Calculated properties

[PBEsol on r²SCAN+rVV10 geometries] SrZrO₃ perovskite, Sr site shared with 1 Bi and 1 K per 8 formula units, lowest-energy configuration found, zero stress, space group P1, pseudocubic axes with a ≤ b ≤ c (remark: not checked against measurements; functionals give different space groups): ⟨Z*aa⟩ of Sr = 2.48 e, average Born effective charge of Sr along the b axis = 2.51 e, ⟨Z*cc⟩ of Sr = 2.59 e, ⟨Z*aa⟩ of Bi = 4.58 e, average Born effective charge of Bi along the b axis = 4.25 e, ⟨Z*cc⟩ of Bi = 4.14 e
[PBEsol on r²SCAN+rVV10 geometries] perovskite-type SrZrO₃ in which zinc replaces 1 of the strontium atoms in 8 formula units, no residual stress, S.G. Pm, a ≤ b ≤ c in the pseudocubic frame (remark: not checked against measurements): ⟨Z*aa⟩ of Sr = 2.48 e, average Born effective charge of Sr along the b axis = 2.47 e, ⟨Z*cc⟩ of Sr = 2.51 e, ⟨Z*aa⟩ of Zn = 2.34 e, average Born effective charge of Zn along the b axis = 2.22 e, ⟨Z*cc⟩ of Zn = 1.83 e